Simulation summary

With HISS, we obtain for a Ge dangling bond backed by two Si and one Ge near the interface of SiO₂ on relaxed Si₀.₅Ge₀.₅(001) (0.6 angstroms inside the Si₀.₅Ge₀.₅ from interface 2) (remark: one site in one model; one charge is only metastable; the same calculation in HSE06 failed its lab check on Si and SiC) a Fermi level position above the Si₀.₅Ge₀.₅ VBM where the stable charge state changes between +1 and 0 of -0.26 eV.